Relaxed structures from a DFT study of N on Si's site at the perfect screw dislocation in Si (Fd-3m)

They can include metastable forms and reference structures, such as a clean host or a free molecule. Learned potentials proposed many of the starting structures, and made any amorphous part.

The defect in the dipole's cell (NSi575, charge +1), relaxed in r2SCAN:
576
Lattice="20.3435 -18.8596 1.9249 19.8426 18.8596 -1.9245 0 0 15.3992" pbc="T T T"
Si 28.892 9.805 -0.957
Si 13.274 8.998 -0.719
Si 26.662 9.053 -0.739
Si 13.272 6.634 -0.642
Si 15.501 9.778 -0.563
Si 24.415 13.003 -0.576
Si 17.763 5.877 -0.464
Si 24.444 5.914 -0.53
Si 19.982 6.682 -0.45
Si 19.974 9.038 -0.496
Si 22.197 9.841 -0.536
Si 15.501 12.135 -0.536
Si 22.19 12.2 -0.487
Si 17.721 12.935 -0.455
Si 17.792 3.523 -0.321
Si 17.706 15.29 -0.323
Si 19.915 16.104 -0.298
Si 19.826 18.456 -0.066
Si 13.57 -0.451 0.049
Si 26.658 -0.393 0.043
Si 32.491 0.344 -0.011
Si 15.735 0.368 -0.028
Si 39.019 0.383 -0.02
Si 5.593 0.441 0.079
Si 24.634 -3.513 0.399
Si 13.504 -2.812 0.36
Si 5.485 2.786 0.356
Si 34.528 3.473 0.398
Si 28.712 0.576 0.506
Si 32.307 2.674 0.549
Si 11.319 -3.704 0.643
Si 26.854 -2.708 0.552
Si 7.716 3.512 0.606
Si 11.307 -6.025 0.718
Si 7.708 5.888 0.699
Si 29.138 -6.658 0.829
Si 30.015 6.655 0.846
Si 30.023 9.019 0.92
Si 9.056 -6.693 1.043
Si 9.923 6.659 1.044
Si 9.922 9.024 0.961
Si 31.352 -5.881 1.156
Si 27.762 5.999 1.173
Si 12.156 9.773 1.171
Si 25.55 9.836 1.236
Si 31.361 -3.487 1.256
Si 12.203 2.685 1.347
Si 27.745 3.679 1.272
Si 14.404 5.861 1.334
Si 25.548 12.204 1.298
Si 6.763 -2.666 1.377
Si 16.631 6.647 1.434
Si 23.327 6.702 1.404
Si 16.625 9.003 1.379
Si 23.32 9.059 1.371
Si 18.847 9.806 1.427
Si 14.384 12.912 1.38
Si 4.546 -3.491 1.498
Si 33.603 -2.794 1.517
Si 25.562 2.784 1.544
Si 14.422 3.498 1.488
Si 21.106 5.9 1.481
Si 18.839 12.161 1.466
Si 21.058 12.966 1.46
Si 10.286 -0.549 1.605
Si 18.917 2.735 1.638
Si 21.13 3.544 1.617
Si 21.032 15.321 1.6
Si 33.591 -0.459 1.891
Si 23.323 -0.386 1.931
Si 2.18 0.413 1.895
Si 12.405 0.358 1.883
Si 18.994 0.385 1.903
Si 25.485 0.427 1.866
Si 35.774 0.372 1.931
Si 16.785 -0.429 1.954
Si 6.672 -0.34 2.026
Si 19.145 -16.127 2.171
Si 21.36 -15.311 2.196
Si 21.273 -3.543 2.21
Si 16.832 -2.784 2.186
Si 21.341 -12.955 2.328
Si 19.085 -6.703 2.337
Si 21.303 -5.897 2.347
Si 14.62 -3.591 2.289
Si 23.483 -2.727 2.258
Si 35.672 2.713 2.269
Si 4.357 3.573 2.281
Si 16.881 -12.223 2.372
Si 23.561 -12.15 2.404
Si 16.873 -9.864 2.422
Si 23.561 -9.792 2.437
Si 19.094 -9.06 2.379
Si 14.632 -5.948 2.419
Si 14.658 -13.025 2.467
Si 25.784 -6.629 2.511
Si 10.155 -2.775 2.511
Si 12.414 -9.1 2.62
Si 25.781 -8.984 2.574
Si 12.417 -6.748 2.628
Si 28.037 -3.492 2.582
Si 31.154 3.501 2.584
Si 28.02 -5.86 2.697
Si 8.811 2.87 2.653
Si 31.154 5.862 2.706
Si 8.707 0.563 2.93
Si 28.894 9.822 2.9
Si 7.936 -5.872 3.034
Si 28.745 0.622 2.964
Si 11.056 5.857 3.038
Si 32.509 -6.731 3.083
Si 28.904 2.925 3.132
Si 26.664 9.068 3.145
Si 7.946 -3.501 3.153
Si 30.244 -2.751 3.2
Si 11.06 3.488 3.181
Si 13.279 6.646 3.222
Si 26.66 6.71 3.164
Si 13.273 9.012 3.153
Si 24.437 5.93 3.332
Si 15.505 9.779 3.289
Si 22.195 9.833 3.312
Si 15.503 12.133 3.317
Si 24.412 12.988 3.265
Si 34.724 -3.593 3.439
Si 17.757 5.87 3.384
Si 19.979 6.674 3.397
Si 19.972 9.031 3.351
Si 22.188 12.191 3.36
Si 17.721 12.938 3.401
Si 36.937 -2.786 3.544
Si 3.398 -2.722 3.481
Si 15.564 2.706 3.473
Si 17.783 3.513 3.526
Si 24.451 3.577 3.464
Si 17.703 15.293 3.533
Si 22.242 2.766 3.568
Si 19.912 16.106 3.56
Si 3.228 -0.381 3.815
Si 36.916 -0.437 3.802
Si 26.725 -0.34 3.761
Si 15.612 0.361 3.831
Si 22.282 0.418 3.842
Si 39.108 0.386 3.841
Si 19.837 18.455 3.84
Si 13.385 -0.456 3.931
Si 20.096 -0.402 3.864
Si 5.397 0.436 3.895
Si 32.512 0.369 3.862
Si 22.489 -16.096 4.095
Si 18.042 -15.339 4.138
Si 17.95 -3.569 4.127
Si 20.161 -2.754 4.106
Si 30.392 -0.539 4.134
Si 24.632 -3.49 4.242
Si 13.491 -2.803 4.208
Si 5.468 2.795 4.208
Si 18.011 -12.984 4.276
Si 24.684 -12.932 4.331
Si 20.23 -12.178 4.266
Si 20.22 -9.821 4.307
Si 22.442 -9.017 4.348
Si 15.755 -6.726 4.332
Si 22.434 -6.659 4.297
Si 17.973 -5.924 4.257
Si 34.533 3.494 4.253
Si 13.542 -12.239 4.438
Si 15.759 -9.083 4.365
Si 24.656 -5.85 4.393
Si 26.852 -2.668 4.367
Si 32.315 2.688 4.399
Si 26.907 -12.149 4.502
Si 13.54 -9.886 4.502
Si 26.907 -9.794 4.514
Si 11.26 -3.529 4.458
Si 7.654 3.687 4.492
Si 11.268 -5.905 4.554
Si 7.666 6.008 4.566
Si 29.144 -6.681 4.682
Si 30.018 6.658 4.698
Si 29.136 -9.039 4.757
Si 9.926 9.035 4.815
Si 30.021 9.019 4.769
Si 9.052 -6.673 4.901
Si 9.919 6.675 4.89
Si 31.398 -6.017 4.994
Si 31.42 -3.701 5.051
Si 27.8 5.902 5.052
Si 12.154 9.791 5.057
Si 25.537 9.856 5.098
Si 6.772 -2.699 5.199
Si 12.213 2.653 5.226
Si 27.802 3.537 5.168
Si 14.405 5.844 5.189
Si 16.626 9.002 5.232
Si 23.314 9.062 5.226
Si 25.535 12.214 5.157
Si 14.386 12.908 5.235
Si 4.553 -3.511 5.338
Si 14.432 3.478 5.345
Si 21.099 5.905 5.335
Si 16.632 6.642 5.286
Si 23.317 6.706 5.264
Si 18.85 9.803 5.277
Si 18.845 12.161 5.317
Si 21.066 12.968 5.31
Si 33.603 -2.812 5.36
Si 25.575 2.795 5.392
Si 21.041 15.325 5.449
Si 8.685 0.532 5.453
Si 18.91 2.737 5.488
Si 21.122 3.55 5.472
Si 33.675 -0.456 5.685
Si 6.564 -0.373 5.73
Si 18.978 0.387 5.744
Si 25.657 0.454 5.693
Si 16.785 -0.429 5.765
Si 23.447 -0.371 5.775
Si 2.198 0.413 5.811
Si 35.836 0.362 5.764
Si 12.302 0.325 5.877
Si 19.172 -16.124 6.025
Si 21.382 -15.313 6.047
Si 16.826 -2.782 6.029
Si 14.615 -3.592 6.136
Si 21.288 -3.529 6.064
Si 23.504 -2.713 6.115
Si 35.686 2.702 6.106
Si 4.356 3.576 6.141
Si 21.355 -12.957 6.179
Si 16.888 -12.209 6.226
Si 19.102 -9.049 6.233
Si 19.093 -6.693 6.192
Si 21.313 -5.885 6.201
Si 14.667 -13.01 6.325
Si 23.573 -12.153 6.256
Si 16.88 -9.853 6.276
Si 23.565 -9.796 6.287
Si 14.632 -5.948 6.261
Si 12.409 -9.089 6.447
Si 25.791 -9.012 6.417
Si 12.409 -6.732 6.433
Si 25.785 -6.651 6.353
Si 28.009 -3.498 6.401
Si 8.818 2.757 6.36
Si 31.13 3.479 6.433
Si 28.008 -5.863 6.535
Si 10.165 -2.885 6.504
Si 30.378 -0.591 6.613
Si 31.14 5.848 6.556
Si 28.89 9.813 6.749
Si 10.265 -0.578 6.779
Si 7.919 -5.867 6.894
Si 30.264 -2.891 6.885
Si 11.039 5.853 6.881
Si 32.502 -6.712 6.987
Si 7.917 -3.5 7.033
Si 11.027 3.483 7.002
Si 26.662 6.703 6.994
Si 13.277 8.984 7.003
Si 26.662 9.058 6.984
Si 28.932 2.736 7.074
Si 13.274 6.625 7.07
Si 15.502 9.776 7.141
Si 24.415 13.001 7.127
Si 17.763 5.878 7.238
Si 24.44 5.923 7.18
Si 19.974 9.038 7.206
Si 22.197 9.841 7.167
Si 15.503 12.133 7.169
Si 22.191 12.199 7.215
Si 17.722 12.933 7.25
Si 34.725 -3.603 7.276
Si 3.416 -2.725 7.325
Si 15.58 2.712 7.334
Si 24.456 3.57 7.318
Si 19.983 6.681 7.253
Si 36.926 -2.785 7.4
Si 22.245 2.764 7.415
Si 17.793 3.524 7.383
Si 17.7 15.288 7.38
Si 19.911 16.104 7.407
Si 32.397 0.311 7.543
Si 3.368 -0.38 7.685
Si 20.097 -0.4 7.703
Si 26.68 -0.354 7.705
Si 36.853 -0.439 7.688
Si 15.735 0.369 7.675
Si 22.31 0.414 7.67
Si 39.047 0.384 7.714
Si 19.831 18.455 7.663
Si 13.57 -0.451 7.751
Si 5.593 0.44 7.783
Si 28.817 0.503 7.945
Si 22.488 -16.092 7.963
Si 18.049 -15.337 7.983
Si 17.944 -3.562 7.975
Si 20.157 -2.752 7.954
Si 18.017 -12.984 8.124
Si 20.235 -12.177 8.112
Si 22.441 -6.659 8.147
Si 17.966 -5.919 8.107
Si 24.647 -3.497 8.092
Si 13.505 -2.811 8.061
Si 5.484 2.786 8.058
Si 34.529 3.465 8.084
Si 24.689 -12.927 8.194
Si 20.226 -9.821 8.156
Si 15.753 -9.082 8.216
Si 22.447 -9.015 8.197
Si 15.747 -6.724 8.184
Si 24.664 -5.853 8.237
Si 26.864 -2.67 8.226
Si 32.317 2.635 8.199
Si 13.528 -12.231 8.288
Si 13.526 -9.867 8.35
Si 11.319 -3.703 8.345
Si 7.716 3.513 8.306
Si 26.903 -12.123 8.402
Si 26.908 -9.771 8.392
Si 11.307 -6.023 8.42
Si 7.709 5.89 8.4
Si 29.145 -6.657 8.525
Si 30.015 6.661 8.546
Si 29.141 -9.023 8.611
Si 30.021 9.021 8.622
Si 9.055 -6.688 8.745
Si 9.923 6.662 8.744
Si 9.922 9.028 8.661
Si 31.353 -5.882 8.864
Si 31.349 -3.502 8.932
Si 27.786 5.942 8.897
Si 12.151 9.787 8.884
Si 25.549 9.841 8.949
Si 12.202 2.683 9.048
Si 27.792 3.601 8.985
Si 14.405 5.856 9.042
Si 25.548 12.207 9.004
Si 6.764 -2.667 9.079
Si 16.631 6.648 9.137
Si 23.326 6.703 9.114
Si 16.625 9.005 9.083
Si 23.32 9.06 9.076
Si 18.847 9.806 9.129
Si 14.377 12.918 9.081
Si 4.547 -3.493 9.2
Si 33.589 -2.819 9.186
Si 25.584 2.786 9.245
Si 14.422 3.495 9.192
Si 21.106 5.901 9.186
Si 18.84 12.161 9.169
Si 21.058 12.966 9.162
Si 10.285 -0.549 9.303
Si 18.919 2.736 9.343
Si 21.132 3.545 9.325
Si 21.029 15.32 9.301
Si 33.431 -0.489 9.499
Si 23.397 -0.377 9.649
Si 35.659 0.345 9.617
Si 2.184 0.415 9.611
Si 12.404 0.357 9.583
Si 18.994 0.386 9.615
Si 25.582 0.438 9.586
Si 16.784 -0.429 9.659
Si 6.676 -0.34 9.728
Si 19.154 -16.123 9.883
Si 21.367 -15.303 9.903
Si 21.282 -3.538 9.91
Si 16.832 -2.784 9.888
Si 21.35 -12.946 10.033
Si 19.089 -6.7 10.038
Si 21.309 -5.892 10.047
Si 14.62 -3.59 9.992
Si 23.495 -2.723 9.957
Si 35.638 2.683 9.965
Si 4.359 3.578 9.983
Si 16.881 -12.223 10.071
Si 23.571 -12.135 10.107
Si 16.875 -9.864 10.123
Si 23.577 -9.772 10.138
Si 19.097 -9.057 10.08
Si 14.631 -5.947 10.121
Si 14.659 -13.031 10.161
Si 25.82 -6.58 10.205
Si 10.155 -2.774 10.212
Si 31.158 3.482 10.23
Si 12.413 -9.098 10.324
Si 25.802 -8.949 10.27
Si 12.417 -6.748 10.331
Si 28.1 -3.37 10.258
Si 28.068 -5.777 10.38
Si 8.812 2.871 10.352
Si 31.152 5.842 10.393
Si 29.067 0.331 10.451
Si 8.71 0.564 10.63
Si 28.895 9.817 10.603
Si 7.936 -5.871 10.738
Si 11.056 5.858 10.737
Si 32.497 -6.714 10.79
Si 30.315 -2.442 10.799
Si 28.986 2.693 10.792
Si 26.67 9.052 10.848
Si 7.947 -3.501 10.855
Si 11.059 3.49 10.88
Si 13.278 6.65 10.925
Si 26.674 6.687 10.864
Si 13.271 9.017 10.854
N 30.473 -0.636 11.03
Si 24.445 5.922 11.034
Si 15.502 9.786 10.99
Si 22.193 9.834 11.014
Si 15.497 12.142 11.017
Si 24.411 12.995 10.965
Si 34.705 -3.587 11.123
Si 17.756 5.871 11.085
Si 19.977 6.676 11.098
Si 19.971 9.032 11.052
Si 22.189 12.192 11.061
Si 17.717 12.94 11.1
Si 36.917 -2.786 11.243
Si 3.396 -2.721 11.181
Si 15.563 2.703 11.174
Si 17.781 3.514 11.227
Si 24.469 3.568 11.166
Si 17.692 15.296 11.229
Si 22.256 2.763 11.27
Si 19.904 16.107 11.258
Si 26.918 -0.369 11.435
Si 32.086 0.143 11.406
Si 3.239 -0.38 11.52
Si 36.827 -0.437 11.492
Si 15.606 0.359 11.532
Si 22.315 0.414 11.544
Si 39.047 0.38 11.544
Si 19.823 18.456 11.524
Si 13.38 -0.458 11.631
Si 20.118 -0.404 11.564
Si 5.404 0.438 11.597
Si 22.491 -16.094 11.801
Si 18.016 -15.356 11.84
Si 17.952 -3.57 11.827
Si 20.165 -2.756 11.806
Si 24.634 -3.498 11.937
Si 13.49 -2.803 11.909
Si 5.472 2.798 11.908
Si 34.44 3.388 11.941
Si 17.997 -13 11.977
Si 24.688 -12.925 12.033
Si 20.219 -12.186 11.967
Si 20.217 -9.828 12.006
Si 22.441 -9.02 12.047
Si 15.755 -6.732 12.033
Si 22.438 -6.662 11.995
Si 17.972 -5.927 11.956
Si 13.536 -12.254 12.131
Si 15.755 -9.091 12.064
Si 24.662 -5.854 12.089
Si 26.853 -2.681 12.053
Si 32.182 2.529 12.053
Si 26.911 -12.136 12.201
Si 13.539 -9.899 12.202
Si 26.914 -9.776 12.211
Si 11.259 -3.529 12.159
Si 7.657 3.692 12.191
Si 11.266 -5.906 12.255
Si 7.669 6.014 12.263
Si 29.141 -9.012 12.45
Si 29.142 -6.644 12.366
Si 30.023 6.631 12.389
Si 9.924 9.049 12.506
Si 30.022 8.999 12.467
Si 9.052 -6.676 12.603
Si 9.92 6.685 12.585
Si 31.363 -5.891 12.653
Si 31.404 -3.526 12.681
Si 27.822 5.828 12.728
Si 12.142 9.831 12.735
Si 27.85 3.431 12.821
Si 25.536 9.86 12.787
Si 6.773 -2.697 12.898
Si 12.213 2.653 12.925
Si 14.405 5.842 12.886
Si 16.625 9.004 12.929
Si 23.316 9.06 12.924
Si 25.534 12.217 12.853
Si 14.377 12.922 12.935
Si 4.553 -3.506 13.037
Si 14.431 3.477 13.044
Si 21.099 5.904 13.032
Si 16.63 6.644 12.985
Si 23.318 6.703 12.959
Si 18.849 9.805 12.976
Si 18.844 12.162 13.014
Si 21.064 12.969 13.008
Si 33.608 -2.807 13.073
Si 25.602 2.766 13.087
Si 21.04 15.326 13.144
Si 8.689 0.535 13.152
Si 18.911 2.736 13.185
Si 21.123 3.549 13.166
Si 33.43 -0.469 13.304
Si 6.57 -0.372 13.431
Si 35.667 0.348 13.427
Si 18.975 0.384 13.432
Si 25.755 0.427 13.359
Si 16.782 -0.433 13.458
Si 23.505 -0.379 13.462
Si 2.189 0.413 13.502
Si 12.3 0.326 13.577
Si 19.153 -16.13 13.725
Si 21.368 -15.319 13.747
Si 16.824 -2.785 13.727
Si 14.614 -3.596 13.835
Si 21.291 -3.535 13.762
Si 23.511 -2.721 13.812
Si 35.638 2.685 13.799
Si 4.356 3.575 13.838
Si 21.348 -12.962 13.879
Si 16.848 -12.254 13.924
Si 19.086 -9.068 13.931
Si 19.087 -6.706 13.89
Si 21.31 -5.894 13.898
Si 14.615 -13.085 14.017
Si 23.569 -12.156 13.955
Si 16.86 -9.885 13.974
Si 23.563 -9.799 13.986
Si 14.63 -5.953 13.96
Si 12.407 -9.1 14.144
Si 25.791 -9.013 14.116
Si 12.408 -6.74 14.132
Si 25.781 -6.651 14.054
Si 27.972 -3.498 14.098
Si 8.821 2.761 14.058
Si 31.117 3.43 14.132
Si 28.006 -5.863 14.234
Si 10.164 -2.883 14.204
Si 31.132 5.815 14.256
Si 10.266 -0.576 14.481
Si 32.479 -6.652 14.647
Si 7.919 -5.867 14.593
Si 30.218 -2.863 14.562
Si 11.039 5.859 14.576
Si 26.662 6.697 14.648
Si 7.917 -3.5 14.732
Si 11.029 3.488 14.7
Si 28.929 2.732 14.812
Si 34.72 -3.589 14.993
Si 3.415 -2.722 15.022
Si 15.58 2.711 15.031
Si 24.462 3.559 15.001
Si 36.923 -2.781 15.101
Si 22.246 2.761 15.105
Si 30.455 -0.683 15.2
Si 36.809 -0.433 15.332
Si 22.306 0.408 15.332
Si 3.367 -0.378 15.376
Si 20.093 -0.405 15.383
Si 20.155 -2.756 15.649
Si 22.486 -16.093 15.658
Si 18.015 -15.355 15.677
Si 17.942 -3.567 15.672
Si 17.997 -13 15.819
Si 20.219 -12.19 15.808
Si 22.43 -6.67 15.846
Si 17.963 -5.925 15.804
Si 24.688 -12.929 15.892
Si 20.215 -9.833 15.853
Si 15.746 -9.093 15.913
Si 22.437 -9.026 15.895
Si 15.744 -6.733 15.881
Si 24.653 -5.869 15.94
Si 13.516 -12.256 15.985
Si 13.52 -9.884 16.046
Si 26.904 -12.125 16.1
Si 26.906 -9.773 16.091
Si 29.142 -9.025 16.309
